At the HISS level, Ta$_2$Nb$_4$As$_3$P$_3$ in P1, triclinic shows a density of states within about 0.4 eV of the Fermi energy of 0.122 states/eV per atom.

At the HSE06 hybrid DFT level, a cadmium-for-cobalt substitution in Ba$_2$CoPtO$_6$ in Fm$\bar{3}$m, cubic (1 in 4) (remark: not the ground state) shows a density of states within about 0.4 eV of the Fermi energy of 0.157 states/eV per atom, a spin polarization ratio near the Fermi energy of -99.97 %, a net magnetic moment of the simulation cell (spin only) of 17 μ_B and a maximum site-projected spin moment of 3.135 μ_B.